DFT results

Zr₂SBr₂ (space group P6₃/mmc, no. 194)
functional: r2SCAN+D4
shear modulus: 22 GPa
Young modulus: 58 GPa

Sr₂MoO₄ (space group Pccn, no. 56)
functional: r2SCAN+U
ρ: 5.49 g/cm3
energy above the lowest-energy combination of other phases: -3 meV per atom

CsLi5Te3 (space group P42/mnm), no spin
functional: HSEsol
theoretical band-gap energy: 2.55 eV

In₅BiSe (space group Pm, no. 6)
functional: r2SCAN+rVV10
enthalpy of formation: -0.15 eV per atom

Y₂Pt₃Si (space group P-1, no. 2)
functional: r2SCAN
magnetic moment: 0.00 μB per atom

La₃RuPb (space group Cmcm, no. 63)
functional: r2SCAN
remark: the crystal is unstable
negative of the reaction energy for H₂ uptake: 1.85 eV per molecule

Ta₃Ge (space group Pnma, no. 62), treated as non-magnetic
functional: r2SCAN
enthalpy of formation: -0.33 eV per atom

CaI2 (space group P42/mnm)
functional: HSE06
theoretical band-gap energy: 4.46 eV
experiment: CaI2 (P-3m1): band gap 6.0 eV

Ba₃Sr₁₃Al₈Ru₈O₄₈ (space group R3m, no. 160)
functional: r2SCAN
ρ: 6.00 g/cm3
energy above the lowest-energy combination of other phases: 9 meV per atom
E_coh: 5.66 eV per atom

Co₄Ga (space group I4/m, no. 87)
functional: r2SCAN
bulk modulus B: 185 GPa

Mn4Pd2Cu2N (space group I4/mmm)
functional: r2SCAN
enthalpy of formation: -0.38 eV per atom

Si₃As₂S₃ (space group P1, no. 1)
functional: r2SCAN+rVV10
theoretical E_g (direct): 1.32 eV

ZrV₂S₅ (space group C2/m, no. 12)
functional: r2SCAN+rVV10
enthalpy of formation: -1.41 eV per atom

Mg3IrO6 (space group R-3)
functional: r2SCAN
energy by which FM order is favored over the best competing order: -60 meV per magnetic atom

LaAgRuO₄ (space group P4/mmm, no. 123)
functional: r2SCAN
magnetic moment: 0.00 μB per atom

Ta₃W (space group P4/mmm, no. 123), (104)-oriented surface
functional: r2SCAN
surface energy: 2.81 J/m^2

Ba3Zr2S7 (space group P42/mnm)
functional: r2SCAN+rVV10
enthalpy of formation: -2.21 eV per atom

Sc6InGaB2 (space group Fm-3m)
functional: r2SCAN
shear modulus: 61 GPa
Young modulus: 146 GPa

Cr3PtN (space group P-4m2)
functional: r2SCAN
bulk modulus B: 165 GPa

TmPtScO₅ (space group Cm, no. 8)
functional: r2SCAN
enthalpy of formation: -2.73 eV per atom

Lu₂Ta₃ReRu₈OsSn₅ (space group P1, no. 1)
functional: r2SCAN
ρ: 13.50 g/cm3
energy above the lowest-energy combination of other phases: 35 meV per atom
E_coh: 6.17 eV per atom
DOS at the Fermi level: 0.02 per eV per atom

AuSnO(BO₃) (space group Cmcm, no. 63)
functional: r2SCAN+rVV10
enthalpy of formation: -1.50 eV per atom

ZnTe (zinc telluride) (space group Pnnm, no. 58)
functional: r2SCAN+rVV10
ρ: 5.65 g/cm3
E_coh: 2.57 eV per atom
experiment: ZnTe (F-43m): density 5.54 g/cm³ (286 K), cohesive energy 2.4 eV per atom

CsMn₂SbBr₂ (space group P222, no. 16)
functional: r2SCAN
average volume per atom: 34.0 Å³/atom